Calculated properties

interstitial H near the interface of Al2O3 on In-terminated InP(001), 0.3 Å into the InP from interface 2, the lower cation-terminated (001) face of InP against Al2O3, bonded to 1 O at charge +1, bonded to 1 O at charge -1 by TASK (remark: one site in one model; includes a wider rearrangement of the stack; the H stays a proton, with its electrons on the stack's own atoms; the same calculation in HSE06 missed its lab check) => transition level above valence band of InP (+1/0) 1.55 eV